Calculated properties

According to DFT-r2SCAN, Li2Mg2TlGaO6 [C2] (-0.75% biaxial strain in the (001) plane) has a minimum optical phonon frequency ω_min at the Γ point (imaginary modes negative) of 129.3 cm^-1, a mean electronic dielectric constant ε∞ of 3.994 and a directionally averaged long-wavelength refractive index of 1.999. According to rev-vdW-DF2, Sc2InYN4 [Cmmm] has a heat of formation of -1.44 eV/atom.